Simulation summary

When NaCeAgSe3 in P21/m is calculated with r2SCAN+rVV10, the electron mass (along b) is 50 m_e.

We ran r2SCAN on BaIn(BO3)F2 in P63/m and found that its electron mass (in the ab plane) is 0.50 m_e and its electron mass (along c) is 0.59 m_e.

We ran r2SCAN+rVV10 on C12H10Cl2CuN2O5 in P-1 and found that its electron mass (along b) is 24 m_e.

We ran r2SCAN on Cu2ZnSiTe2S2 in Fmm2 and found that its electron mass (along a) is 0.22 m_e, its electron mass (along b) is 0.36 m_e and its electron mass (along c) is 0.51 m_e.

We ran r2SCAN on Na3Y3ZrS8 in R-3m and found that its electron mass (in the ab plane) is 0.64 m_e and its electron mass (along c) is 1.9 m_e.

We ran r2SCAN on Li2Mg3Si2 in R3m and found that its electron mass (in the ab plane) is 0.29 m_e and its electron mass (along c) is 0.38 m_e.

We ran r2SCAN+rVV10 on MgMn3Te4 in P-4m2 and found that its electron mass (in the ab plane) is 1.3 m_e and its electron mass (along c) is 12 m_e.

When Tl2Ag2MnO6 in C2/m is calculated with r2SCAN, the electron mass (along b) is 0.35 m_e, the electron mass (at 18° from [101]) is 0.43 m_e and the electron mass (at 13° from [10−1]) is 0.82 m_e.